DFT results

Crystal	Space group	Functional	DOS within ~0.2 eV of EF [states/eV per atom]	Average electron speed at the Fermi level [10⁵ m/s]
cubic MgLaCuZn intermetallic	No. 216	WC	0.480	4.453